DFT results

Within rev-vdW-DF2, the Al(iPr-amd)Cl2 fragment adsorbed on Al-terminated NiAl(100) (iPr-amd: N,N'-diisopropylacetamidinate) is found to have a shortest aluminum-aluminum bond from adsorbate to surface of 2.54 Å, a shortest adsorbate-to-substrate C–Al bond distance of 2.15 Å, a shortest adsorbate-to-substrate N–Al bond distance of 2.02 Å, a shortest adsorbate-to-substrate Cl–Al bond distance of 2.33 Å, a longest C–C bond in the adsorbed species of 1.54 Å and an aluminum–nitrogen bond length in the adsorbate of 2.02 Å.